Compound, Space group, Case, Method, Remark, Result
NbWAl, P6̄m2, -, PW91, -, density of states at the Fermi energy 0.682 states/eV per atom; mean Fermi speed 4.370 10⁵ m/s
BaSrTa₂O₆, P4/mmm, "uniaxial strain ∥ [100]: +1.6%, transverse dimensions constant", PBE, "doubtful: the k-mesh, or the interpolation on it, may be too coarse", density of states at the Fermi energy 0.248 states/eV per atom
Au₂FI, Amm2, -, LDA, -, density of states at the Fermi energy 0.533 states/eV per atom; mean Fermi speed 3.053 10⁵ m/s
Mn₃Co₃AsP₂, P6̄2m, +2.25% [11̄00]/[112̄0] shear strain, PBE, -, density of states at the Fermi energy 0.487 states/eV per atom; DOS spin polarization near EF -46.51 %; largest local spin magnetic moment μ_spin 2.871 μB; E_strain 1.670 meV per atom; tangential stress 2.004 GPa
LaNbSi₂, Pmn2₁, with the lattice vectors of ScNbSi₂, PBE, -, density of states at the Fermi energy 0.439 states/eV per atom
Cs₂ZrF₄Br₂, P4/mmm, -, vdW-DF-C09, -, density of states at the Fermi energy 0.416 states/eV per atom
WC-type VN, -, -, LDA, -, density of states at the Fermi energy 0.148 states/eV per atom
CoNiSi, P6₃/mmc, -, LDA, -, density of states at the Fermi energy 0.822 states/eV per atom; largest local spin magnetic moment μ_spin 0.000 μB
LiWO₂, R3̄m, -, SCAN, -, density of states at the Fermi energy 0.183 states/eV per atom
RuSi₂, Fm3̄m, -, PBE, -, density of states at the Fermi energy 0.909 states/eV per atom
FeMoPBi, P3m1, +2.25% shear strain between [0001] and [1-100], LDA, -, density of states at the Fermi energy 0.648 states/eV per atom; mean Fermi speed 2.366 10⁵ m/s; largest local spin magnetic moment μ_spin 0.000 μB
PtBi₄, P4/nbm, +1.8% [110]/[001] shear strain, PBE, doubtful, density of states at the Fermi energy 0.463 states/eV per atom
delta-WN, P-6m2, -, WC, -, density of states at the Fermi energy 0.512 states/eV per atom; mean Fermi speed 7.034 10⁵ m/s
PtPd₃, P6̄m2, at 2 GPa, PBE, doubtful, density of states at the Fermi energy 2.145 states/eV per atom
Ge₂Ga₂Te₅, P3̄m1, with the lattice vectors of Ge₂Sb₂Te₅, r²SCAN, -, density of states at the Fermi energy 0.366 states/eV per atom
Pb₂CGe, R3m, +1.8% [0001]/[11̄00] shear strain, PBEsol, -, density of states at the Fermi energy 0.252 states/eV per atom; E_strain 0.562 meV per atom; tangential stress 0.388 GPa